First-principles data

r²SCAN+rVV10//rev-vdW-DF2 run on the reaction CCHCHCHCCHCHC* → CHCHCCHCHC* + CHC* on Pt(111) (remark: the same calculation in rev-vdW-DF2 missed its lab check) finished: Ea from the adsorbed reactant = 1.41 eV
RPBE on r²SCAN geometries run on titanium carbide (TiC) in Fm-3m, Fe impurity, rich limits from the elemental reference phases or the onset of spontaneous vacancy formation, neglecting secondary compound phases (remark: not checked against measurements) finished: activation energy for interstitial diffusion at equilibrium under Ti-rich conditions, referenced to the most stable site = 4.24 eV, activation energy for interstitial diffusion at equilibrium under C-rich conditions, referenced to the most stable site = 4.74 eV
harmonic transition-state theory on RPBE//rev-vdW-DF2 run on reaction Ru(CH2CHCHCH2)(PhEt)* + O* → Ru(CH2CHCHCH2)* + cyclo[C(CH2CH3)CH(O)CHCHCHCH]* on Ru(10-15) precovered with 5.9 O per nm², 1.69 nm² cell, PhEt: ethylbenzene (remark: the layer rearranges into a higher form than its reference, and a lower one may exist; the search may have missed a lower arrangement of the layer; only an estimate, as no saddle converged; may be too fast, as any rise to the separated fragments isn't counted) finished: log10 k_fwd (s⁻¹ per site, unit coverages) at 200 °C = -6.1, log10 k_fwd (s⁻¹ per site, unit coverages) at 300 °C = -2.8, log10 k_fwd (s⁻¹ per site, unit coverages) at 400 °C = -0.4
ωB97X-D3(BJ) run on gaseous Mo(CH3O)2Cp2 finished: μ_tot = 3.49 D
optB88-vdW//rev-vdW-DF2 run on Ta(CH3)(NH)Cl2* dissociation into Ta(CH3)Cl2* + NH* on the nitrogen-terminated (10-11) surface of ε-TaN (remark: the same calculation in rev-vdW-DF2 missed its lab check; the saddle has no imaginary mode on a rigid slab; the barrier may be far too high, as the path may not begin at the reactant's lowest pose) finished: Ea from the adsorbed reactant = 0.81 eV
r²SCAN+rVV10 run on non-crystalline GeSe, reaction Ge-Se + HF → Ge-F + H-Se of one molecule with one Ge-Se bond, at one 2.4 Å bond picked as typical, with the attacked Ge bonded to 2 Se and 2 Ge, and the leaving Se to 2 Ge at an angle of 96° to the bond, at the transition state (remark: a learned potential made the glass; the attacked bond doesn't fully break) finished: partial charge of the attacked germanium from Bader analysis = 0.67 e, net Bader charge on the departing Se = -0.39 e, net atomic charge of the molecule's F from Bader analysis = -0.75 e, Bader charge of the transferred hydrogen = 0.32 e
PBEsol on HSE06 geometries run on diamond-cubic germanium, point defect Cu_Ge, at the measured lattice, charge -2, spin 1/2, about Cs symmetry, nucleus: Ge with 4 Ge at 2.45 Å, 4.09 Å from the atom with the most spin, mean of 3 alike (remark: probably depends on the cell's size; sensitive to the k-mesh) finished: site spin magnetisation (Voronoi-cell integration) = 0.017 electrons
rev-vdW-DF2//r²SCAN+rVV10 run on hydroxylated β-Ga2O3(010), with 5.8 terminal OH and 5.8 bridging OH per nm², reaction O-In(acac)2* + H2O → O-In(OH)(acac)* + Hacac (co-reactant's ligand exchange; following O-H* + In(acac)3 → O-In(acac)2* + Hacac; the grafted In is bonded to one O and two OH of the surface), 1.37 nm² cell (remark: not checked against measurements; the reference surface relaxed to a lower form) finished: reactant adsorption energy (negative if bound) = -0.96 eV, reaction energy with both reactants and products at infinite separation = 0.42 eV, reaction energy ΔE, separated reactants → separated products, at the most favorable site found = -0.08 eV, reaction energy from separated reactants to adsorbed products, before desorption = 0.39 eV, energy needed to release the adsorbed product into the gas phase = 0.03 eV